Within DFT (r2SCAN), a vacancy on an O site in a stack of m-HfO2(001) with Ti3AlC(001) electrodes on both sides (monoclinic HfO2 region, 8.7 Å away from the last atomic plane of the electrode at interface 1, bonded to 3×Hf, 7.5×10¹³ cm⁻²) (remark: one site in one model; not checked against measurements) is found to have a formation energy at the electrode's Fermi level (against O2 molecules) of 6.86 eV, a scavenging energy to move this site's O into the electrode (negative if favourable) (between the electrode's inner atoms) of 2.69 eV, a scavenging energy to move this site's O into the electrode (negative if favourable) (in a vacancy of C that the electrode already has) of 1.23 eV and an energy to move this site's O to the nearer interface (negative if favourable) of 1.27 eV.
oxygen vacancy in a metal-insulator-metal structure with amorphous HfO2 and Pt(111) electrodes (in a-HfO2, 3.7 Å from the outermost atomic plane of the electrode at interface 2, coordinated by 4 Hf, 9.9×10¹³ cm⁻²) was studied in LAK (remark: one site in one model; includes another atom's leaving its site; includes a wider rearrangement of the stack; run without spin; not checked against measurements), where its formation energy at the electrode's Fermi level (against O2 molecules) equals 2.40 eV, its scavenging energy to move this site's O into the electrode (negative if favourable) (between the electrode's inner atoms) equals 3.37 eV and its energy to move this site's O to the nearer interface (negative if favourable) equals 0.94 eV.
Within hybrid DFT (HSE06), interstitial O in a stack of amorphous SiO2 between Ru(0001) electrodes with 1.1 more O per nm² (3.5 Å inside the electrode from interface 1, 10.5×10¹³ per cm²) (remark: one site in one model; run without spin; not checked against measurements) is found to have a formation energy at the electrode's Fermi level (against O2 molecules) of 1.16 eV.
Al on Hf's site in a stack of amorphous HfO2 between Ru(0001) electrodes (2.6 Å from the electrode's outer plane at interface 1, at a site bonded to 5 O + 3 Ru, 10.5×10¹³ per cm²) was studied in LAK (remark: one site in one model; includes another atom's leaving its site; includes a wider rearrangement of the stack; far spins add noise; not checked against measurements), where its formation energy at the electrode's Fermi level (against fcc Al and hcp Hf) equals 1.37 eV.